{"formula": "an antiparallel bilayer of PtS2 with its upper layer shifted 1/6 of the cell's long diagonal from AbC CbA stacking", "case": "sites lettered from the bottom, anions in capitals, AbC AcB is at 1/3", "xc": "r2SCAN+rVV10", "remark": "not checked against measurements", "E − E(AbC AcB) [meV per unit cell]": 65.92, "interlayer separation measured between the facing planes of atoms [Å]": 3.419, "dipole potential step (upper vacuum relative to lower vacuum) [mV]": 13.6}